Computed values

Q: What does PBEsol+D3 give for monoclinic InAl5As5P (Cm)?
A: The direction-averaged hole mass mh (harmonic mean) is 0.227 m_e.